Computed values

| Compound | Symmetry | Case | Method | Remark | Result |
|---|---|---|---|---|---|
| TiSnSe4 | P2/m, #10 | sheet, number of layers: 2 | PBE+D3(BJ) | - | DOS within ~0.2 eV of E_F 0.227 states/eV per atom |
| Ga4SbAs3 | P3m1 | neutral Sb vacancy, 32-atom cell, from the pure elements | RPBE+D3 | doubtful: it includes the strain energy of another functional's geometry | formation energy E_f 1.97 eV |
| CuAg2TaS2Te2 | Cmm2, #35 | - | PBE | - | atomic volume 28.4 A^3/atom |
| HfZr2TiN2 | Amm2, #38 | - | PBE | - | a-axis length 3.229 angstrom; b lattice parameter 7.685 angstrom; unit cell dimension c 7.298 angstrom; density ρ 8.009 g/cm3; average nearest-neighbor distance ⟨d_NN⟩ 2.187 angstrom; closest atom–atom distance 2.121 angstrom |
| TaAsP | - | (100) film, about 12 Å thick (on the ordered crystal's own axes), with Bi for the outermost As | HSE03 | - | theoretical E_gap 0.00 eV |
| Pb3Sn2S5 | C2/m, #12 | (010) facet, 11.7 Å thin film | r²SCAN | - | E_vac − E_VBM 4.50 eV |
| NbSi2C3 | Cmc2_1, #36 | - | MACE-MPA-0 (machine-learned potential) | - | Hill shear modulus 85.61 GPa; Young's modulus E in the Hill approximation 218.4 GPa; maximum phonon frequency at Γ (simulation cell) 576.9 1/cm |
| FeVS2Te2 | Cm, #8 | sheet, 1 ML | PBE+D3(BJ) | - | DOS within ~0.2 eV of E_F 0.459 states/eV per atom; spin polarization P close to the Fermi level -8.93 %; maximum local spin moment 0.989 μB |
| Ru3Co | C2/m, #12 | - | LDA | doubtful: it includes the strain energy of another functional's geometry | ΔH_f 0.06 eV/atom |
| ordered Ba0.5Sr0.5Cl2 | P4/mmm, #123 | - | PBEsol | - | atomic volume 29.5 A^3/atom |
| Cu2AlGaS4 | I-4 | - | LDA | - | theoretical E_gap 1.25 eV |
| MgSiN2 (magnesium silicon nitride) | P3m1, #156 | (11-20) facet, 7.8 Å thin film | r²SCAN | - | E_vac − E_VBM 4.99 eV |